DFT results

With DFT (r2SCAN), we obtain for trigonal Zn7Ga2 (P-31m) a spectral position of the reflectivity minimum of 490 nm and a reflectance R(λ_dip) of 77 %.
With DFT (r2SCAN), we obtain for orthorhombic Sc3NiAg (Fmmm) a spectral position of the reflectivity minimum of 520 nm and a reflectance R(λ_dip) of 42 %.
Calculations on orthorhombic YPtZn3 (Cmcm) with DFT (r2SCAN) yield a spectral position of the reflectivity minimum of 400 nm and a reflectance R(λ_dip) of 40 %.
With r²SCAN+U, we obtain for CuPdO2 (Pmmm) a spectral position of the reflectivity minimum of 390 nm and a reflectance R(λ_dip) of 17 %.
With DFT (r2SCAN), we obtain for hexagonal LaPt6B2 (P6/mmm) a spectral position of the reflectivity minimum of 660 nm and a reflectance R(λ_dip) of 44 %.
Calculations on cubic VOs (Pm-3m) with DFT (r2SCAN) yield a spectral position of the reflectivity minimum of 450 nm and a reflectance R(λ_dip) of 54 %.
Calculations on tetragonal MnPt2Cu (P4/mmm) with DFT (r2SCAN) yield a spectral position of the reflectivity minimum of 580 nm and a reflectance R(λ_dip) of 56 %.
With DFT (r2SCAN), we obtain for cubic YRhGa3 (Pm-3m) a spectral position of the reflectivity minimum of 660 nm and a reflectance R(λ_dip) of 48 %.
With DFT (r2SCAN), we obtain for monoclinic Sc2VC2 (C2/c) a spectral position of the reflectivity minimum of 630 nm and a reflectance R(λ_dip) of 33 %.
Calculations on MgCuAu6 (P4/mmm) with DFT (r2SCAN) yield a spectral position of the reflectivity minimum of 510 nm and a reflectance R(λ_dip) of 44 %.
With DFT (r2SCAN), we obtain for Zr3Ru2Ag (P4/mmm) a spectral position of the reflectivity minimum of 390 nm and a reflectance R(λ_dip) of 42 %.
Calculations on tetragonal TaPt8 (I4/mmm) with DFT (r2SCAN) yield a spectral position of the reflectivity minimum of 550 nm and a reflectance R(λ_dip) of 58 %.
Calculations on monoclinic CaHf5N6 (C2/m) with DFT (r2SCAN) yield a spectral position of the reflectivity minimum of 410 nm and a reflectance R(λ_dip) of 5 %.
With DFT (r2SCAN), we obtain for Cu2AgZn2 (C2/m) a spectral position of the reflectivity minimum of 480 nm and a reflectance R(λ_dip) of 48 %.
With DFT (r2SCAN), we obtain for monoclinic Sc3Ni2Sn4 (C2/m) a spectral position of the reflectivity minimum of 700 nm and a reflectance R(λ_dip) of 47 %.
Calculations on tetragonal V2MoMn3 (P4/mmm) with DFT (r2SCAN) yield a spectral position of the reflectivity minimum of 520 nm and a reflectance R(λ_dip) of 48 %.